{"compound": "reaction SiH2Cl2* → SiH2Cl* + Cl* on Si-terminated IrSi(011) (axes b < a < c) precovered with 7.6 Si per nm²", "system": "1.57 nm² cell", "method": "r²SCAN+rVV10//rev-vdW-DF2", "remark": "the same calculation in rev-vdW-DF2 missed its lab check on clean surfaces' barriers; the clean surface's value is doubtful; it binds differently on the clean surface", "ΔETS relative to the clean surface (gas-phase reference for both) [eV]": 0.49}
{"compound": "a-Ru36Mo54N10", "system": "melt-quenched", "method": "PBEsol", "remark": "a learned potential made the glass", "mass density ρ [g/cm^3]": 10.6}
{"compound": "amorphous ternary oxide containing indium and zinc in a mole ratio of 1 to 2", "system": "O atom (bonded to 2 In and 3 Zn; to 1 In and 3 Zn without the defect; 3.62 Å from the defect) at an O vacancy holding two H (charge +2; as one H on metal and a hydroxyl; the missing O was bonded to 2 In and 2 Zn; nearest metals Zn at 1.9 Å, In at 2.4 Å, Zn at 2.7 Å, In at 2.7 Å and Zn at 3.1 Å)", "method": "LAK on r²SCAN geometries", "remark": "such values missed their lab check; a learned potential made the glass", "oxygen-17 quadrupolar coupling C_Q [MHz]": 3.24}
{"compound": "the reaction Ru(CH2CHCHCH2)(PhEt)* + O* → Ru(CH2CHCHCH2)* + cyclo[C(CH2CH3)CH(O)CHCHCHCH]* on Ru(10-15) precovered with 5.9 O per nm²", "system": "1.69 nm² cell, PhEt: ethylbenzene", "method": "harmonic transition-state theory on rev-vdW-DF2", "remark": "this method missed its lab check on clean surfaces' barriers; the layer rearranges into a higher form than its reference, and a lower one may exist; the search may have missed a lower arrangement of the layer; only an estimate, as no saddle converged; may be too fast, as any rise to the separated fragments isn't counted", "log10 of the site-normalized forward rate constant in s⁻¹ at unit coverages, 200 °C": -2.7, "log10 of the site-normalized forward rate constant in s⁻¹ at unit coverages, 300 °C": 0.1, "log10 of the site-normalized forward rate constant in s⁻¹ at unit coverages, 400 °C": 2.0}
{"compound": "diffusion of Ca through the fcc Rh lattice", "method": "r2SCAN", "remark": "this method missed its lab check", "Ea (diffusion, incl. any defect formation) [eV]": 3.16}
{"compound": "Si(OSiH3)F2–OSiH3 + H2O (aqueous Si–O cleavage, SiO2 cluster model)", "system": "no further explicit waters, etchant at 1 mol/L, direct path with no adduct", "method": "DLPNO-CCSD(T)/CBS//B3LYP-D4 plus ωB97M-V/SMD solvation", "remark": "this method missed its lab check; the change with temperature is unreliable", "log10 k (Eyring, per bond, k in s⁻¹, 80 °C, pure water)": -8.6, "log10 k (Eyring, per bond, k in s⁻¹, 160 °C, pure water)": -5.6}
{"compound": "Cl diffusion along the coincidence interface of Rh(111) with Al-terminated α-Al2O3(0001)", "system": "matched at 3:1 surface cells, rotated by 30°, Al2O3 strained by -2.2% and -2.2%", "method": "r2SCAN", "remark": "this method missed its lab check; an idealized interface; the cell's two interfaces act on each other across the thin layer", "energy barrier for migration along [-101] of the pair formed by Cl on a Rh site and a Rh vacancy [eV]": 2.15, "energy barrier for migration along [1-21] of the pair formed by Cl on a Rh site and a Rh vacancy [eV]": 2.15}
{"compound": "reaction CH4* → CH3* + H* on Si-terminated tetragonal MoSi2(112) precovered with 6.5 CH3 per nm²", "system": "1.24 nm² cell", "method": "r²SCAN+rVV10//rev-vdW-DF2", "remark": "not checked against measurements; the surface itself rearranges; the layer rearranges into a higher form than its reference, and a lower one may exist; an adsorbed state may be short-lived; the layer has a lower arrangement that the search missed; may include a further rebuilding of the surface", "reaction energy for separately adsorbed reactants and products [eV]": 0.79}
{"compound": "Al(dmap)(CH3)2 adsorbed on Al/Ni-terminated NiAl(110) precovered with 2.4 dmap per nm²", "system": "1.64 nm² cell, dmap: 1-dimethylamino-2-propoxide", "method": "optB88-vdW//rev-vdW-DF2", "remark": "the same calculation in rev-vdW-DF2 missed its lab check on clean surfaces; the layer has a lower arrangement that the search missed; it binds differently on the clean surface", "adsorption energy penalty vs. the clean surface (positive = weaker binding) [eV]": 0.81}
{"compound": "amorphous In-Ga-Zn oxide (In:Ga:Zn = 3:1:1)", "system": "In atom (bonded to 6 O; 3.18 Å from the defect) at interstitial H (charge -1; as H on metal; nearest metals Zn at 1.9 Å, In at 1.9 Å, In at 2.1 Å, In at 3.1 Å and In at 3.2 Å)", "method": "r2SCAN", "remark": "such values missed their lab check, which had only other elements; a learned potential made the glass; usually not the lowest form at this charge; includes a lasting rearrangement of the glass", "C_Q (e²qQ/h) of ¹¹⁵In [MHz]": -249, "EFG tensor asymmetry": 0.62}
{"compound": "gaseous MoO(OMe)2", "system": "name: dimethoxooxomolybdenum", "method": "binary-encounter-Bethe (BEB) theory on G0W0 levels//ωB97X-D3(BJ)", "remark": "not checked against measurements; a ground state's spin is unsure", "maximum total ionisation cross section by electron impact [Å²]": 16.6, "electron kinetic energy at the ionisation cross-section peak (E_peak) [eV]": 82}
{"compound": "Mo(PhEt)2 adsorbed on Mo(110) precovered with 4.6 H per nm²", "system": "1.75 nm² cell, PhEt: ethylbenzene", "method": "optB88-vdW//rev-vdW-DF2", "remark": "the same calculation in rev-vdW-DF2 missed its lab check on clean surfaces", "adsorption energy penalty vs. the clean surface (positive = weaker binding) [eV]": 0.10}
{"compound": "β-gallium oxide", "system": "Li-on-Ga substitution complexed with a Zr-on-Ga substitution, charge -1, on the Ga site with 6 O at 1.94 to 2.07 Å, atom: Zr with 6 O at 1.94 to 2.28 Å, part of the defect", "method": "PBEsol ΔSCF on r²SCAN geometries", "remark": "such values missed their lab check, which had only other elements", "Zr 3d BE shift referenced to the zirconium-on-gallium defect with charge +1 [eV]": -1.06}
{"compound": "clean Al(111)", "system": "surface Al atom (bonded to 9 Al, and to Si of the adsorbate; 0.2 Å above the adsorbate-free surface's top heavy atom) beside the adsorbed product of the step SiH4 → SiH3* + H*, coverage 0.91 per nm²", "method": "r²SCAN+rVV10", "remark": "the product may have lower forms", "shortest Al–Al bond length [Å]": 2.82, "longest Al-Al bond distance [Å]": 2.96, "r(Al_surf–Si_ads) [Å]": 2.50}
{"compound": "m-hafnium oxide", "system": "Sn-on-Hf substitution complexed with a Li interstitial, net spin 0 μB at charge +1 and 1 μB at charge 0", "method": "HISS", "remark": "one charge is never the lowest (negative U); this method missed its lab check", "E(0/+) - E_VBM [eV]": 5.33, "E_CBM - E(0/+) [eV]": 1.24}
{"compound": "α-cristobalite SiO2(101) with 4.9 single silanols per nm²", "system": "reaction Si-O-H* + LaCp3 → Si-O-La(C5H5)2* + CpH (next cycle's ligand exchange; following O-H* + SiCl4 → O-SiCl3* + HCl and then O-SiCl3* + H2O → O-SiCl2(OH)* + HCl and then O-SiCl2(OH)* + H2O → O-SiCl(OH)2* + HCl and then O-SiCl(OH)2* + H2O → O-Si(OH)3* + HCl; the grafted Si is bonded to one O of the surface), 1.63 nm² cell", "method": "rev-vdW-DF2//r²SCAN+rVV10", "remark": "r2SCAN+rVV10 missed its lab check on barriers; the path ends above the lowest product, and the step's own rise may be far lower", "effective activation barrier E_eff (maximum height of any state above any preceding state, desorption included) [eV]": 0.91}